Calculated properties

EV93 predicts that NiSiS3 [C2/m, #12] (using the PdSiS3 cell parameters) has a calculated lowest direct bandgap of 0.830 eV.
r²SCAN gives Ge4MgSSe4 [R3m, #160] a lowest zone-center optical phonon frequency (negative if imaginary) of 27.58 cm-1.
HSE gives 2H-BaNiO3 [P63/mmc] (+1.5% biaxial strain in the (10-10) plane) a calculated lowest direct bandgap of 3.194 eV.
r²SCAN predicts that Tl6MoO12 [R-3] has a hole effective mass mh* harmonically averaged over directions of 3.030 m_0.
r²SCAN gives Ga2SiTe [I-42d, #122] (-1% [001] uniaxial strain) an E(ε) − E(0) of 0.557 meV per atom and a uniaxial stress σ (positive in tension) of -0.687 GPa.
GGA-PBEsol predicts that ScCu2O4 [I41/a] has a density of states N(E) averaged over approximately EF ± 0.4 eV of 0.413 states/eV per atom, a degree of spin polarisation around EF of 27.69 %, a polycrystalline shear modulus in the Voigt-Reuss-Hill approximation of 58.62 GPa, a modulus of elasticity (Hill average) of 159.1 GPa, a second-order elastic constant C11 of 268.0 GPa and a second-order elastic constant C12 of 135.1 GPa.
GGA-PBEsol gives ordered Ga0.25Al0.75N [P-43m, #215] ((001)-plane biaxial strain: +0.75%) (remark: without LO-TO splitting) a highest Γ-point phonon frequency of 700 cm-1.
B3LYP predicts that ordered Si0.5Ge0.5 [P3m1, #156] (pressure: 3 GPa) has an atomic volume of 21.3 A^3/atom.
mBEEF predicts that BeCdSe2 [Cm, #8] ((010)-plane biaxial strain: -0.75%) has an E(ε) − E(0) of 1.025 meV per atom and a ⟨σ∥⟩ (tension positive) of -0.936 GPa.
HSE predicts that lead(IV) sulfide (PbS2) [Fd-3m, #227] has an E_form of 0.04 eV/atom.
r²SCAN gives Ir2PtNi [I-4m2] a density of states N(E) averaged over approximately EF ± 0.2 eV of 1.123 states/eV per atom and an average electron speed at the Fermi level of 3.519 10⁵ m/s.
r2SCAN+D3(BJ)-ATM gives Zr3As2O3 [Cmcm, #63] an atomic volume of 18.3 A^3/atom.
HSE gives SrAg2Ga [R-3m, #166] (-1.6% [1-100] uniaxial strain) an atomic volume of 24.8 A^3/atom.
r²SCAN gives indium nitride (InN) ([1-100]–[0001] shear strain: +4.5%) an E(ε) − E(0) of 4.964 meV per atom and a shear stress of 2.268 GPa.
r²SCAN predicts that Hf4O [Pm-3m, #221] has a lowest zone-center optical phonon frequency (negative if imaginary) of 114.0 cm-1.
PET-OMat-S (machine-learned potential) predicts that MgBeZn2S4 [R3m, #160] has a compression modulus of 68 GPa.
r²SCAN predicts that wolframite indium tantalate [P2/c, #13] ((001)-plane biaxial strain: +1%) has a lowest zone-center optical phonon frequency (negative if imaginary) of 106.4 cm-1.
GGA-PBEsol predicts that CaScSeS [R3m, #160] has a lowest zone-center optical phonon frequency (negative if imaginary) of 176.2 cm-1.
DFT-LDA gives MgPd2Cu [Fm-3m, #225] an E_form of -0.48 eV/atom.
PET-OMAD-S (machine-learned potential) gives ordered Ba0.5Sr0.5CdZn [P-3m1, #164] an E_form of -0.24 eV/atom.
HISS predicts that ordered Hf0.5Zr0.5S0.75Se1.25 [P3m1, #156] (+3% (0001) biaxial strain, out-of-plane dimension fixed) has a calculated bandgap of 1.67 eV.
DFT-LDA predicts that trichromium silicide (Cr3Si) [Fm-3m, #225] has a density of states N(E) averaged over approximately EF ± 0.2 eV of 1.063 states/eV per atom, an average electron speed at the Fermi level of 2.738 10⁵ m/s, a max. atomic spin moment ms of 0.000 Bohr magnetons and a degree of spin polarisation around EF of -1.04 %.
GGA-PBEsol predicts that Sr2In [I4/mmm, #139] has a density of states N(E) averaged over approximately EF ± 0.2 eV of 0.795 states/eV per atom, an average electron speed at the Fermi level of 4.554 10⁵ m/s, a polycrystalline shear modulus in the Voigt-Reuss-Hill approximation of 12.83 GPa, a modulus of elasticity (Hill average) of 31.84 GPa, a second-order elastic constant C11 of 37.25 GPa and a second-order elastic constant C12 of 14.69 GPa.
r²SCAN predicts that ZrAuAl [P63mc] (remark: doubtful) has an electron-phonon resistivity at 300 K of 49.7 μΩ-cm.